First-principles data

With HSE06, we obtain for the Ge(3d5/2) photoemission peak of eulytine-type Bi4Ge3O12 a core-level binding energy referenced to the VBM of 28.56 eV. Calculations on K2CoV2O7 (P-421m) with r²SCAN+U and HSE06 yield a strongest IR peak position of 760 cm⁻¹, an IR intensity of the most intense mode of 3028 km/mol, a total infrared intensity of 7565 km/mol and a highest polar LO phonon frequency of 987 cm⁻¹.